Computed values

We ran PBEsol on the point defect Fe_Ga in wurtzite GaAs (P6_3mc) (Fe doping level: 25%) (remark: doubtful) and found that its net spin magnetic moment per cell is 3.021 Bohr magnetons.